First-principles data

BLYP gives ordered Ta₀.₅Nb₀.₅W₃ (space group P4/mmm) a near-Fermi-level density of states (DOS, window half-width ≈ 0.4 eV) of 0.428 states/eV per atom.
PBEsol predicts that NbCo₄Au (space group F4̄3m) has a near-Fermi-level density of states (DOS, window half-width ≈ 0.4 eV) of 1.334 states/eV per atom, a spin polarisation near the Fermi level of -52.47 % and a maximum spin magnetic moment on a single atom of 0.925 μ_B.
PET-OMAD-S (machine-learned potential) gives Zr₄PtZn (space group C2/m) a bulk modulus of 114 GPa.
r2SCAN+rVV10 predicts that TiMo2Ge6 (space group C222) has a near-Fermi-level density of states (DOS, window half-width ≈ 0.4 eV) of 0.366 states/eV per atom.
PBEsol gives a neutral Zn-on-Ni antisite defect (next to 10 Ni and 2 Zn) in Ni₇Zn (space group Fm3̄m) (supercell of 32 atoms) a near-Fermi-level density of states (DOS, window half-width ≈ 0.4 eV) of 1.278 states/eV per atom, a spin polarisation near the Fermi level of -40.74 %, a net spin magnetisation per cell of 11.34 μ_B and a maximum spin magnetic moment on a single atom of 0.491 μ_B.
HSE06 predicts that Al₂SSe₂ (space group Imm2) has a calculated lowest direct bandgap of 3.288 eV.
HSE06 predicts that the B2 GdAl(1 1 0) surface (film thickness 7.6 Å) has an electron work function of 3.5 eV.
r2SCAN+SOC gives a neutral Si interstitial in Y3AuAl3Si2 (space group P31m) (27-atom cell) a near-Fermi-level density of states (DOS, window half-width ≈ 0.4 eV) of 0.383 states/eV per atom.
PBEsol gives Ta-site vanadium in Ti₃TaIn₂ (space group P4/mmm) (sublattice concentration 1/4) a ΔE_sub of 0.1 eV.
r2SCAN predicts that the (001) surface of B20 PtAl (space group P213) (4.9 Å film) (remark: doubtful) has a near-Fermi-level density of states (DOS, window half-width ≈ 0.2 eV) of 0.362 states/eV per atom.
MACE-MPA-0 (machine-learned potential) predicts that CoPdNi (space group P3m1) has an enthalpy of formation of 0.1 eV per atom.
v2-sregTM gives the (0001) surface of MgAg4Al2 (space group R-3m) (20.8 Å film) an electron work function of 4.0 eV.